Compound; Symmetry; System; Functional; Remark; Result
(1 0 1)-oriented Sc3Ru2Pt surface; P4/mmm; 12.2 Å thick film; PBEsol; -; electronic density of states near the Fermi level (within about 0.2 eV) 0.505 states/eV per atom
NaLi2AsO4; Pmn21; -; HSE06; -; theoretical E_g^dir 6.280 eV
Y2Pt4Al3Ge; P-4m2; point defect V_Pt⁰ (site 1 of 3), supercell of 30 atoms; r2SCAN; -; "mean radial shift ⟨Δr⟩ of the defect's first neighbours (negative if inward) -0.187 Å; greatest distance moved by any host atom 0.198 Å"
Sc6Ru5Fe; Immm; -; PBEsol; -; "a-axis lattice constant 4.472 Å; unit cell dimension b 6.335 Å; length of lattice vector c 13.42 Å"
Y4ScGa3C4O4; Pm; -; r2SCAN; -; "mean Sc–neighbor distance (4 nearest neighbors) 2.192 Å; mean Ga–neighbor distance (4 nearest neighbors) 2.082 Å"
Sc4Rh2CoPd; R-3m; -; HSE06; -; theoretical band gap E_g 0.0 eV
TaSn3S4Se4; P2/m; point defect V_S⁰ (next to 3 Sn), 24-atom supercell, referenced to the pure elements; rVV10; -; E_f 1.5 eV
Mg6RhAg2; P-3m1; -; PBEsol+DMFT; -; "maximum PM-phase persistent d-shell moment 0.038 Bohr magnetons; maximum instantaneous local moment of a d shell 0.893 Bohr magnetons"
Ta2ReS5Se; Cm; 2D slab, 2-layer slab; HISS+SOC; -; theoretical band gap E_g 0.0 eV
(1 0 0)-oriented TiNb2Ge2 surface; P4/mbm; 13.5 Å thick film; PBEsol; -; electronic density of states near the Fermi level (within about 0.2 eV) 0.687 states/eV per atom
TaNb7As3P5; C2; point defect V_P⁰ (site 3 of 3), supercell of 32 atoms; HSE06; -; theoretical HOMO-LUMO gap 0.000 eV
(11-20)-oriented hexagonal PdTe surface; -; 10.4 Å thick film; LDA; doubtful: it includes the strain energy of another functional's geometry; γ_surf 0.8 J/m^2
PtInGa; F-43m; -; WC; doubtful: it includes the strain energy of another functional's geometry; ΔH_mix relative to PtIn2 (Fm-3m) and PtGa2 (Fm-3m) 53.57 meV/atom
eta-Mn3N2; I4/mmm; As substituting for Mn (5-fold site), 1 in 24; HSE06; -; "total spin moment per cell 4.932 Bohr magnetons; maximum site-projected spin moment 3.897 Bohr magnetons"
(0001)-oriented Ta2Mo3 surface; R-3m; 4.6 Å thick film; PBEsol; -; theoretical band gap E_g 0.0 eV
MgRh4Zn2Ge; P4/mmm; -; HSE06; -; electronic density of states near the Fermi level (within about 0.4 eV) 0.253 states/eV per atom
VNi2Zn; P4/mmm; (110) surface, 9.0 Å film; LDA; doubtful: it includes the strain energy of another functional's geometry; γ_surf 2.6 J/m^2
(1 0 0)-oriented Ti6RhNi5 surface; C2/m; 19.1 Å thick film; BEEF-vdW; -; work function φ 4.1 eV
PbN2S2; P212121; neutral S-on-Pb antisite, 40-atom cell, from the pure elements; mBEEF; doubtful: it includes the strain energy of another functional's geometry; E_f 2.4 eV
(1 1 0)-oriented ZrIr2Zn surface; Fm-3m; 6.6 Å thick film; rev-vdW-DF2; -; work function φ 4.7 eV
(0 0 1)-oriented Cu3Nb2O8 surface; P-1; 11.5 Å thick film; r2SCAN; not the ground state; electron affinity 6.7 eV
Pd2P; Fm-3m; (111) surface, 9.8 Å film; PBEsol+DMFT; -; "maximum PM-phase persistent d-shell moment 0.025 Bohr magnetons; maximum instantaneous local moment of a d shell 0.808 Bohr magnetons; QP mass enhancement 1.038"
CaMg6Y2; P-31m; -; r²SCAN+rVV10; -; electronic density of states near the Fermi level (within about 0.4 eV) 0.804 states/eV per atom
Co2Al3; I4/mmm; (001) surface, 14.1 Å film; LDA; doubtful: it includes the strain energy of another functional's geometry; γ_surf 1.6 J/m^2
MgHgZnTe3; Cm; -; PBEsol+D3; -; reciprocal of the direction-averaged inverse hole effective mass 0.164 mₑ
Ga6AlSn; P4/mmm; point defect Ga_Sn⁰, 32-atom supercell, referenced to the pure elements; HSE06; doubtful: it includes the strain energy of another functional's geometry; E_f -0.3 eV
Na2TiF6; P-31m; point defect V_Na⁰, 27-atom supercell, referenced to the pure elements; r²SCAN+D3(BJ); -; E_f 7.3 eV
MgPt7; Fm-3m; point defect Fe_Pt (next to 12 Pt), 14.3% Fe substitution; LAK; -; "electronic density of states near the Fermi level (within about 0.4 eV) 0.595 states/eV per atom; spin polarisation near the Fermi level -2.57 %; total spin moment per cell 5.626 Bohr magnetons; maximum site-projected spin moment 3.622 Bohr magnetons"
Mn4AlSnC2; P-6m2; point defect V_Al⁰, supercell of 32 atoms; r2SCAN; not the ground state; "electronic density of states near the Fermi level (within about 0.4 eV) 0.519 states/eV per atom; spin polarisation near the Fermi level -31.08 %; maximum site-projected spin moment 2.796 Bohr magnetons"
SnGe7; Imm2; point defect V_Sn⁰, 32-atom host supercell, Ge-rich regime; r2SCAN; -; E_f 2.8 eV
TlSe-type TlInTe2; I4/mcm; (101) surface, 5.4 Å film; LDA; -; electron affinity 4.2 eV
(1 0 0)-oriented CaPdBi surface; Pnma; 7.4 Å thick film; HSE06; -; electronic density of states near the Fermi level (within about 0.2 eV) 0.440 states/eV per atom